CoAuIn3 (P3m1); MACE-MPA-0 (machine-learned potential); lowest zone-centre optic mode frequency (negative when imaginary) 65.68 cm^-1
ordered K0.8Na0.2Cl (I4/m, No. 87), at 4 GPa; DFT (PBE); lowest zone-centre optic mode frequency (negative when imaginary) 67.78 cm^-1; mean electronic dielectric constant ε_∞ 2.490; directionally averaged long-wavelength refractive index 1.578; birefringence Δn (n_e − n_o) 0.001
InBN2 (P-4m2, No. 115); revPBE; lowest zone-centre optic mode frequency (negative when imaginary) 239.1 cm^-1
ordered GaTe0.5Se0.5 (R3m, No. 160); PBE+D3(BJ); lowest zone-centre optic mode frequency (negative when imaginary) 50.48 cm^-1
double perovskite K2AgSbCl6; DFT (PBEsol); lowest zone-centre optic mode frequency (negative when imaginary) -61.21 cm^-1; mean electronic dielectric constant ε_∞ 4.700; directionally averaged long-wavelength refractive index 2.168; birefringence Δn (n_e − n_o) 0.000
IrPtAgAl (P4mm, No. 99); DFT (PBE); lowest zone-centre optic mode frequency (negative when imaginary) 70.81 cm^-1
RuFe2Co (P4/mmm, No. 123); DFT (PBEsol); lowest zone-centre optic mode frequency (negative when imaginary) 163.1 cm^-1
HoOs2Ge2 (I4/mmm, No. 139); MACE-MPA-0 (machine-learned potential); lowest zone-centre optic mode frequency (negative when imaginary) 65.53 cm^-1
Sr2HfPbO6 (Fm-3m, No. 225); DFT (PBEsol); lowest zone-centre optic mode frequency (negative when imaginary) -186.2 cm^-1; mean electronic dielectric constant ε_∞ 4.726
CuBr2 (P-3m1, No. 164); vdW-DF; lowest zone-centre optic mode frequency (negative when imaginary) 50.24 cm^-1
GaSe, 2D form, +2.4% biaxial strain in its plane; DFT (PBEsol); lowest zone-centre optic mode frequency (negative when imaginary) 54.32 cm^-1
NiPS3, 2D form, +4.5% biaxial strain in its plane; optB88-vdW (remark: doubtful); lowest zone-centre optic mode frequency (negative when imaginary) 88.82 cm^-1